Computed values

Task: estimate the r2SCAN result for nitrogen substituting for oxygen (2-fold site) in Ni1 O6 V2 (Amm2) (doped with 4.17% nitrogen).
Answer: net spin moment of the cell 9 μB and largest spin moment on one atom 1.734 μB

Q: What does MS-B86bl give for the In5 S7 (110) surface (C2/m) (3.6 Å slab)?
A: The density of states within about 0.2 eV of the Fermi level is 0.408 states/eV per atom.